formula	case	functional	remark	largest harmonic wavenumber of the hydrogen vibrations [cm^-1]	Q<sub>B</sub>(H) [e]
interstitial H in amorphous In-Ge oxide (In:Ge = 5:1)	charge -1, with H bonded to Ge at 1.53 Å, and 2.40 Å from the nearest O	r2SCAN	a learned potential made the glass; this method's wavenumbers just missed their lab check	2027	-0.31